DFT results

formula  space group  functional  result  measured
NiO(OH)  Pmn21  r²SCAN+U+rVV10  calculated density 5.20 g/cc; DOS at the Fermi level 0.184 per eV per atom  NiO(OH) (β): density 4.6 g/cm³
Co5Ga3  Immm  r2SCAN  calculated density 8.99 g/cc; energy relative to competing phases 29 meV/atom; cohesive energy Ec 4.13 eV per atom; DOS at the Fermi level 0.56 per eV per atom  -
ScCrS3  R3c  r2SCAN  calculated density 3.36 g/cc; energy relative to competing phases 74 meV/atom; cohesive energy Ec 4.82 eV per atom  -
CsFe3O4  I-42d, no. 122  r²SCAN+U  calculated density 3.55 g/cc; energy relative to competing phases 93 meV/atom  -
In3Mg  Pm-3m, no. 221  r2SCAN  calculated density 6.30 g/cc; energy relative to competing phases 15 meV/atom; cohesive energy Ec 2.30 eV per atom; DOS at the Fermi level 0.32 per eV per atom  -
MnO5PV  C2/c, no. 15  r²SCAN+U  calculated density 4.04 g/cc  -
AlAs2K2Li  Ibam, no. 72  r2SCAN  calculated density 2.92 g/cc; cohesive energy Ec 2.91 eV per atom  -
Fe2O4Sr  P2_1/m, no. 11  r²SCAN+U  calculated density 5.18 g/cc  -
Rb2TeSe4  Cmcm  r²SCAN+rVV10  calculated density 4.59 g/cc; energy relative to competing phases -27 meV/atom; cohesive energy Ec 2.89 eV per atom  -
Cu3O5Sr2  Cmmm, no. 65  r2SCAN  calculated density 5.63 g/cc; cohesive energy Ec 4.65 eV per atom  -
Co3LiO6  C2/m, no. 12  r²SCAN+U  calculated density 4.71 g/cc; energy relative to competing phases 83 meV/atom  -
LaP5  P2_1/m, no. 11  r2SCAN  calculated density 3.67 g/cc; energy relative to competing phases -14 meV/atom; cohesive energy Ec 4.17 eV per atom  -
Fe8O16Si3  P1, no. 1  r²SCAN+U  calculated density 4.69 g/cc  -
La2MgRu3  P6_3/mmc, no. 194  r2SCAN  calculated density 8.39 g/cc; energy relative to competing phases 83 meV/atom; cohesive energy Ec 4.86 eV per atom; DOS at the Fermi level 0.66 per eV per atom  -
BFKO4P  Cc, no. 9  r2SCAN  calculated density 2.64 g/cc; energy relative to competing phases -38 meV/atom; cohesive energy Ec 5.50 eV per atom  -
IrK2MnO6  Fm-3m, no. 225  r²SCAN+U  calculated density 6.03 g/cc; DOS at the Fermi level 0.355 per eV per atom  -